Computed values

[DFT (r2SCAN)] ScTiCo₄ in F4̄3m, No. 216: electron-phonon coupling strength λ = 0.368, mean free path of electrons at room temperature = 2.764 nm
[HSE03] ZrNb in P4/nmm, No. 129: atomic volume = 20.5 Å3/atom
[DFT (r2SCAN)] MgSc2GeN4 in I-42m, on the lattice of MgSc2SiN4: lowest ω_opt(Γ) (< 0 if imaginary) = 238.3 cm⁻¹, average electronic part of the relative permittivity = 5.478, n_avg (long-wavelength limit, mean over directions) = 2.341, optical anisotropy Δn (n_e − n_o) = 0.028
[WC] TiFeTe in F-43m: theoretical lowest direct bandgap = 1.394 eV